With ωB97M-V//ωB97X-D3(BJ), we obtain for the gas-phase dissociation YCl2(NCO) → YCl2 + NCO (remark: not checked against measurements) a bond dissociation energy at 0 K of 5.33 eV.